Calculated properties

| Compound | System | Method | Remark | Change in the electron barrier on polarization switching (pointing away from the electrode minus toward it) [eV] |
|---|---|---|---|---|
| shorted capacitor of wurtzite Al0.67Sc0.33N (0001) on Pt(111) and under Ti-ended TiN(111) | 8 cation planes thick, ordered alloy with zigzag chains of the rarer cation, fcc Pt and rock-salt TiN strained to fit the film, abrupt single-domain model, at the top electrode | PBEsol on r²SCAN+rVV10 geometries | the same calculation in r2SCAN+rVV10 missed its lab check; the top electrode is strained by up to 5.6%; includes any change in the interface's bonding | -0.90 |